Calculated properties

## monoclinic Zr4CO (P2/m)
DFT-r2SCAN results
unit cell dimension a: 5.301 angstrom
unit cell dimension b: 3.318 angstrom
c-axis length: 5.691 angstrom
ρ_calc: 6.518 g/cm3
nearest-neighbor distance averaged over all atoms: 2.291 angstrom
average distance d_avg from O to the 6 nearest atoms: 2.328 angstrom

## hexagonal Fe6Ga2B (P-62m)
DFT-PBEsol results
unit cell dimension a: 6.341 angstrom
c-axis length: 2.844 angstrom
ρ_calc: 8.138 g/cm3
nearest-neighbor distance averaged over all atoms: 2.246 angstrom
average distance d_avg from Ga to the 9 nearest atoms: 2.468 angstrom

## monoclinic W2ReS4Se2 (Cm)
r2SCAN+D3(BJ) results
unit cell dimension a: 12.73 angstrom
unit cell dimension b: 3.219 angstrom
c-axis length: 9.711 angstrom
ρ_calc: 8.287 g/cm3
nearest-neighbor distance averaged over all atoms: 2.418 angstrom
lattice parameter β (conventional cell): 122.2 degrees

## orthorhombic Sr4Pd6Cu2SnSb7 (Imm2), distant dopant pair
DFT-r2SCAN results
unit cell dimension a: 9.257 angstrom
unit cell dimension b: 9.363 angstrom
c-axis length: 21.50 angstrom
shortest Sn···Sn pair distance d_min: 6.583 angstrom

## tetragonal Mn2PtGe (P4/mmm)
DFT-r2SCAN results
unit cell dimension a: 3.938 angstrom
c-axis length: 3.852 angstrom

## layered lithium niobite, Sb_Nb, 1 of 8 replaced
DFT-r2SCAN results
unit cell dimension a: 2.931 angstrom
c-axis length: 10.50 angstrom
average distance from the dopant site to its 6 nearest neighbors: 2.312 angstrom
relative variation of the volume per atom: 2.584 %

## montroydite (HgO) (Pnma), Au substituting for Hg, 1 in 16
r2SCAN+D3(BJ) results
unit cell dimension a: 6.664 angstrom
unit cell dimension b: 5.422 angstrom
c-axis length: 3.553 angstrom
average distance from the dopant site to its 2 nearest neighbors: 2.036 angstrom
relative variation of the volume per atom: -1.252 %

## Gd7RuI12 (R-3), La substituting for Gd (6-fold site), 1 in 14
DFT-PBEsol results
unit cell dimension a: 15.48 angstrom
c-axis length: 10.63 angstrom
average distance from the dopant site to its 6 nearest neighbors: 3.171 angstrom
relative variation of the volume per atom: -0.106 %

## orthorhombic PtPd4Cu3 (Pmma)
DFT-r2SCAN results
unit cell dimension a: 8.851 angstrom
unit cell dimension b: 5.384 angstrom
c-axis length: 4.639 angstrom

## monoclinic ordered In0.875Ga0.125P0.75Sb0.25 (Cm), Hg_In (site 4 of 5), 1 of 14 replaced
DFT-r2SCAN results
unit cell dimension a: 8.507 angstrom
unit cell dimension b: 8.429 angstrom
c-axis length: 12.06 angstrom
average distance from the dopant site to its 4 nearest neighbors: 2.621 angstrom
relative variation of the volume per atom: -0.292 %

## GeBi2Se4 (R-3m)
r2SCAN+rVV10 results
unit cell dimension a: 4.089 angstrom
c-axis length: 39.22 angstrom

## Y3PdAg2 (P-3m1), Cd substituting for Pd, 1 in 6
DFT-r2SCAN results
unit cell dimension a: 5.082 angstrom
c-axis length: 6.233 angstrom
average distance from the dopant site to its 8 nearest neighbors: 3.194 angstrom
relative variation of the volume per atom: 1.153 %